Calculated properties

Formula  Space group  Method  Bulk modulus K [GPa]
PdCuZn  I4mm, tetragonal  PET-OMAD-S (machine-learned potential)  152